Computed values

When Mn₃TlS₆ [P3̄m1] is calculated with r2SCAN+rVV10, the band centre from the Fermi level (filled shells, S 3p) is -3.62 eV.
We ran r2SCAN on TiTaCAs [P-6m2] and found that its band centre from the Fermi level (filled shells, As 4s) is -11.65 eV, its electrons per atom (filled shells, As 4p) is 3.7 and its band centre from the Fermi level (filled shells, As 4p) is -3.76 eV.
When La₄GeCBi [Cmcm] is calculated with r2SCAN, the band centre from the Fermi level (filled shells, Bi 6p) is -2.64 eV.
When Cu₄Yb₂As₃ [P6̄2m] is calculated with r2SCAN, the band centre from the Fermi level (filled shells, As 4s) is -11.83 eV, the electrons per atom (filled shells, As 4p) is 4.0 and the band centre from the Fermi level (filled shells, As 4p) is -3.85 eV.